PdCuSc2 [Fm-3m]
functional: DFT-HSE06
calculated band gap: 0.00 eV

Rb2NaInICl3 [Pm]
functional: DFT-HSE06
calculated band gap: 4.16 eV

Mg3Cd5S5Te3 [P3m1], on the lattice of Mg3Zn5S5Te3
functional: M06-2X
calculated band gap: 2.79 eV

LiHfSe2 [P-3m1]
functional: rev-vdW-DF2
calculated band gap: 0.00 eV